Relaxed structures from a DFT study of the reaction RhCl(CO)2* → RhCl(CO)* + CO* on Rh(211) precovered with 5.6 Cl per nm²

They can include metastable forms and reference structures, such as a clean host or a free molecule. Learned potentials proposed many of the starting structures, and made any amorphous part.

A slab (Cl6Rh72), relaxed in rev-vdW-DF2 with the first 36 atoms held:
78
Lattice="10.4379 0 0 -2.0876 10.227 0 0 0 25" pbc="T T F"
Rh 9.394 0.852 6
Rh 7.307 2.557 6
Rh 5.219 4.261 6
Rh 3.131 5.966 6
Rh 1.044 7.67 6
Rh -1.044 9.375 6
Rh 3.479 0 6.778
Rh 1.392 1.704 6.778
Rh -0.696 3.409 6.778
Rh 7.654 5.114 6.778
Rh 5.567 6.818 6.778
Rh 3.479 8.523 6.778
Rh 5.915 0.852 7.556
Rh 3.827 2.557 7.556
Rh 1.74 4.261 7.556
Rh -0.348 5.966 7.556
Rh 8.002 7.67 7.556
Rh 5.915 9.375 7.556
Rh 0 0 8.334
Rh 8.35 1.704 8.334
Rh 6.263 3.409 8.334
Rh 4.175 5.114 8.334
Rh 2.088 6.818 8.334
Rh 0 8.523 8.334
Rh 2.436 0.852 9.112
Rh 0.348 2.557 9.112
Rh 8.698 4.261 9.112
Rh 6.611 5.966 9.112
Rh 4.523 7.67 9.112
Rh 2.436 9.375 9.112
Rh 6.959 0 9.89
Rh 4.871 1.704 9.89
Rh 2.783 3.409 9.89
Rh 0.696 5.114 9.89
Rh -1.392 6.818 9.89
Rh 6.959 8.523 9.89
Rh 9.381 0.837 10.636
Rh 3.12 5.96 10.642
Rh -1.05 9.359 10.644
Rh 7.282 2.55 10.662
Rh 5.208 4.247 10.655
Rh 1.036 7.661 10.652
Rh 1.368 1.69 11.429
Rh 9.734 3.39 11.402
Rh 7.643 5.088 11.428
Rh 5.557 6.809 11.389
Rh 3.464 8.521 11.402
Rh 1.366 10.2 11.446
Rh 5.927 0.843 12.183
Rh 3.834 2.553 12.194
Rh 1.746 4.266 12.183
Rh -0.354 5.981 12.188
Rh 7.991 7.673 12.196
Rh 5.936 9.37 12.225
Rh 8.355 1.689 12.972
Rh 6.277 3.42 13.043
Rh 4.151 5.13 13.008
Rh 2.092 6.808 13.03
Rh 0 8.518 13.009
Rh 8.347 10.221 12.981
Rh 2.412 0.826 13.73
Rh 0.331 2.536 13.688
Rh 8.689 4.275 13.697
Rh 6.582 5.99 13.706
Rh 4.507 7.629 13.675
Rh 2.437 9.343 13.722
Rh 2.785 3.415 14.437
Rh 0.715 5.154 14.421
Rh -1.361 6.822 14.431
Rh 4.852 1.647 14.486
Rh 6.972 8.502 14.539
Rh 4.855 10.213 14.476
Cl 5.962 3.606 15.415
Cl -0.676 3.69 15.782
Cl 8.757 0.205 15.948
Cl 2.145 1.686 15.977
Cl 2.96 9.901 16.03
Cl 7.932 7.274 16.393
